1. amorphous-phase InGaZnO4, Zn atom (bonded to 5 O; 3.52 Å from the defect) at interstitial H (charge -1; as H on metal; nearest metals Zn at 1.7 Å, In at 1.8 Å, Ga at 2.9 Å, Zn at 3.0 Å and In at 3.2 Å): HSE06 on r2SCAN geometries (remark: such values missed their lab check; a learned potential made the glass; usually not the lowest form at this charge; includes a lasting rearrangement of the glass) C_Q(⁶⁷Zn) 12.6 MHz
2. amorphous mixed oxide of indium, gallium and zinc in the atomic proportions 1:3:6, Zn atom (bonded to 4 O; to 5 O without the defect; 3.48 Å from the defect) at an O vacancy (charge +2; the missing O was bonded to 1 In and 2 Zn; nearest metals In at 2.1 Å, Zn at 2.3 Å, Zn at 3.0 Å, Ga at 3.3 Å and Zn at 3.4 Å): HSE06 on r2SCAN geometries (remark: such values missed their lab check; a learned potential made the glass) C_Q(⁶⁷Zn) 16.1 MHz